Relaxed structures from a DFT study of the reaction Mo(CO)6* → Mo(CO)5* + CO* on Si-terminated tetragonal MoSi2(112) precovered with 4.8 CH3 per nm²

They can include metastable forms and reference structures, such as a clean host or a free molecule. Learned potentials proposed many of the starting structures, and made any amorphous part.

A slab (C8H24Mo32Si80), relaxed in rev-vdW-DF2 with the first 64 atoms held:
144
Lattice="12.8556 0 0 -0.0108 12.8556 0 0 0 30" pbc="T T F"
Si 0.033 0.033 6
Si 6.461 0.033 6
Si 3.244 3.247 6
Si 9.672 3.247 6
Si 0.028 6.461 6
Si 6.456 6.461 6
Si 3.239 9.675 6
Si 9.667 9.675 6
Si 4.03 0.817 6.673
Si 10.458 0.817 6.673
Si 0.814 4.031 6.673
Si 7.242 4.031 6.673
Si 4.025 7.245 6.673
Si 10.453 7.245 6.673
Si 0.808 10.459 6.673
Si 7.236 10.459 6.673
Mo 1.63 1.631 7.321
Mo 8.058 1.631 7.321
Mo 4.841 4.845 7.321
Mo 11.269 4.845 7.321
Mo 1.624 8.059 7.321
Mo 8.052 8.059 7.321
Mo 4.836 11.273 7.321
Mo 11.263 11.273 7.321
Si 5.657 2.445 7.968
Si 12.085 2.445 7.968
Si 2.44 5.659 7.968
Si 8.868 5.659 7.968
Si 5.652 8.873 7.968
Si 12.079 8.873 7.968
Si 2.435 12.087 7.968
Si 8.863 12.087 7.968
Si 0.015 0.015 8.641
Si 6.443 0.015 8.641
Si 3.226 3.229 8.641
Si 9.654 3.229 8.641
Si 0.01 6.443 8.641
Si 6.438 6.443 8.641
Si 3.221 9.657 8.641
Si 9.649 9.657 8.641
Mo 4.042 0.829 9.289
Mo 10.47 0.829 9.289
Mo 0.826 4.043 9.289
Mo 7.253 4.043 9.289
Mo 4.037 7.257 9.289
Mo 10.465 7.257 9.289
Mo 0.82 10.471 9.289
Mo 7.248 10.471 9.289
Si 1.642 1.643 9.937
Si 8.069 1.643 9.937
Si 4.853 4.857 9.937
Si 11.281 4.857 9.937
Si 1.636 8.071 9.937
Si 8.064 8.071 9.937
Si 4.847 11.285 9.937
Si 11.275 11.285 9.937
Si 5.639 2.427 10.609
Si 12.066 2.427 10.609
Si 2.422 5.641 10.609
Si 8.85 5.641 10.609
Si 5.633 8.855 10.609
Si 12.061 8.855 10.609
Si 2.417 12.069 10.609
Si 8.845 12.069 10.609
Mo 0.025 0.026 11.22
Mo 6.444 0.012 11.245
Mo 9.659 3.236 11.247
Mo 0.011 6.447 11.247
Mo 3.215 9.649 11.238
Mo 9.638 9.64 11.232
Mo 3.232 3.234 11.252
Mo 6.44 6.432 11.263
Si 0.772 4.082 11.831
Si 10.446 7.235 11.847
Si 4.017 0.847 11.904
Si 10.489 0.785 11.867
Si 7.23 4.03 11.886
Si 4.027 7.237 11.881
Si 0.782 10.472 11.866
Si 7.236 10.455 11.865
Si 1.607 1.479 12.632
Si 8.071 1.636 12.741
Si 4.812 4.807 12.697
Si 4.848 11.286 12.748
Si 11.302 4.836 12.774
Si 1.63 8.074 12.761
Si 8.049 8.068 12.753
Si 11.392 11.392 13.015
Mo 5.638 2.402 13.142
Mo 12.049 2.383 13.143
Mo 2.432 5.652 13.144
Mo 12.042 8.847 13.139
Mo 5.629 8.86 13.116
Mo 2.415 12.024 13.125
Mo 8.846 12.063 13.117
Mo 8.835 5.624 13.163
Si 6.511 0.019 13.826
Si 9.7 3.243 13.811
Si 6.448 6.469 13.833
Si 3.269 9.686 13.809
Si 9.683 9.72 13.793
Si 0.106 6.435 13.874
Si 1.326 3.49 14.066
Si 0.191 0.141 14.304
Si 10.501 7.148 14.294
Si 0.784 10.412 14.449
Si 4.125 0.628 14.496
Si 10.387 0.784 14.461
Si 3.694 3.486 14.48
Si 7.33 3.819 14.516
Si 3.937 7.308 14.499
Si 7.236 10.382 14.477
C 0.477 0.481 16.183
C 10.108 0.77 16.349
C 3.87 3.938 16.327
C 0.765 10.1 16.332
C 4.243 0.453 16.4
H 0.35 1.553 16.393
C 7.463 3.866 16.42
H 4.517 4.819 16.427
C 3.935 7.45 16.411
C 7.232 10.352 16.381
H 1.493 0.174 16.462
H 9.039 0.98 16.513
H 0.976 9.03 16.49
H 4.193 12.234 16.645
H 8.418 4.314 16.732
H 3.995 8.51 16.698
H 7.459 9.33 16.726
H 12.62 10.309 16.742
H 5.184 0.874 16.785
H 7.391 2.843 16.823
H 2.89 4.186 16.763
H 4.807 6.936 16.842
H 3.022 7.01 16.837
H 6.229 10.62 16.75
H 7.97 11.048 16.805
H 10.308 12.624 16.756
H 12.617 12.778 16.816
H 3.402 0.945 16.909
H 10.71 1.518 16.884
H 4.32 3.116 16.9
H 6.641 4.456 16.851
H 1.511 10.7 16.873
